r2SCAN+rVV10 predicts that EtSH adsorbed on amorphous SiO2 with 2.1 OSiMe3 and 2.1 OH per nm² (undissociated, 0.69 molecules/nm²) (remark: not checked against measurements; distant slab atoms move, so it may depend on the cell's size; one small patch, and a learned potential made the glass; the surface is metastable, as it has a lower form) has an E_ads (negative for stable adsorption) of -0.50 eV.